Hf-Zr-Os compound HfZrOs2 [#225]; Meep, on r²SCAN; wire-grid polarisation extinction ratio for 365 nm light 44.4 dB; WGP transmittance at 365 nm 62 %
ScZrCoNiAs2 [#160]; Meep, on r²SCAN with the gap of HSE06; wire-grid polarisation extinction ratio for 365 nm light 59.6 dB; WGP transmittance at 365 nm 57 %
beryllium titanium oxide (BeTi2O3) [#189]; Meep, on r²SCAN+U with the gap of HSE06; wire-grid polarisation extinction ratio for 365 nm light 15.8 dB; WGP transmittance at 365 nm 68 %
chromium tetraboride [#71]; Meep, on r²SCAN; wire-grid polarisation extinction ratio for 365 nm light 41.8 dB; WGP transmittance at 365 nm 62 %
vanadium nickel boride (VNiB) [#62]; Meep, on r²SCAN; wire-grid polarisation extinction ratio for 365 nm light 31.4 dB; WGP transmittance at 365 nm 66 %
Ba-Mg-Sn compound BaMgSn [#129]; Meep, on r²SCAN; wire-grid polarisation extinction ratio for 365 nm light 33.7 dB; WGP transmittance at 365 nm 67 %
cobalt beryllium silicide (Co2Be9Si) [#115]; Meep, on r²SCAN with the gap of HSE06; wire-grid polarisation extinction ratio for 365 nm light 50.4 dB; WGP transmittance at 365 nm 59 %
MoGeSi [#107]; Meep, on r²SCAN; wire-grid polarisation extinction ratio for 365 nm light 51.7 dB; WGP transmittance at 365 nm 52 %
dysprosium erbium lead boride (Dy3Er3Pb2B2) [#47]; Meep, on r²SCAN; wire-grid polarisation extinction ratio for 365 nm light 41.7 dB; WGP transmittance at 365 nm 63 %
SrGe3Si4 [#166]; Meep, on r²SCAN; wire-grid polarisation extinction ratio for 365 nm light 52.7 dB; WGP transmittance at 365 nm 55 %
Zr4Ru7As6 [Im-3m]; Meep, on r²SCAN; wire-grid polarisation extinction ratio for 365 nm light 41.5 dB; WGP transmittance at 365 nm 64 %
thulium niobium oxide (TmNb3O6) [#182]; Meep, on r²SCAN with the gap of HSE06; wire-grid polarisation extinction ratio for 365 nm light 16.3 dB; WGP transmittance at 365 nm 74 %
Li5Ag4GeSb2 [#156]; Meep, on r²SCAN; wire-grid polarisation extinction ratio for 365 nm light 42.9 dB; WGP transmittance at 365 nm 62 %
Bi3Ir8Sb5Se6S2 [#1]; Meep, on r²SCAN with the gap of HSE06; wire-grid polarisation extinction ratio for 365 nm light 64.1 dB; WGP transmittance at 365 nm 57 %
rhodium molybdenum oxide (Rh2MoO6) [#136]; Meep, on r²SCAN+U; wire-grid polarisation extinction ratio for 365 nm light 17.1 dB; WGP transmittance at 365 nm 68 %
Zr6RuOs2 [I4/mcm]; Meep, on r²SCAN; wire-grid polarisation extinction ratio for 365 nm light 36.1 dB; WGP transmittance at 365 nm 65 %
lanthanum aluminum tin antimonide (La6Al6Sn36Sb11) [#164], gap: HSE06, wavelength: 365, period: 100, width: 30, height: 150; Meep, on r²SCAN; wire-grid polarisation extinction ratio for 365 nm light 44.5 dB; WGP transmittance at 365 nm 62 %
W4Re3CN2 [#187]; Meep, on r²SCAN; wire-grid polarisation extinction ratio for 365 nm light 42.8 dB; WGP transmittance at 365 nm 62 %
Bi2SeS2 [Pnma], gap: HSE06, wavelength: 365, period: 100, width: 30, height: 150; an index that was given by hand (remark: with an index that was given by hand); wire-grid polarisation extinction ratio for 365 nm light 58.4 dB; WGP transmittance at 365 nm 58 %; real part of the film's complex refractive index at 365 nm 4.04; k (film, λ = 365 nm) 2.35
TiCuAl2 [P4/mmm]; Meep, on r²SCAN; wire-grid polarisation extinction ratio for 365 nm light 26.7 dB; WGP transmittance at 365 nm 66 %
Ta-Ni-Al compound Ta2Ni4Al [#166]; Meep, on r²SCAN; wire-grid polarisation extinction ratio for 365 nm light 36.4 dB; WGP transmittance at 365 nm 64 %
θ-tantalum nitride; Meep, on r²SCAN; wire-grid polarisation extinction ratio for 365 nm light 40.9 dB; WGP transmittance at 365 nm 59 %
TiRuTe [F-43m]; Meep, on r²SCAN with the gap of HSE06; wire-grid polarisation extinction ratio for 365 nm light 47.0 dB; WGP transmittance at 365 nm 60 %
hafnium iridium hydride (HfIr3H) [#221]; Meep, on r²SCAN; wire-grid polarisation extinction ratio for 365 nm light 49.5 dB; WGP transmittance at 365 nm 57 %